Calculated properties

At the HSE level, Ca2HgPb (Fm-3m, no. 225) (remark: doubtful: the gap is so narrow that the bands may be crossed or inverted) shows a computed energy gap of 0.0 eV.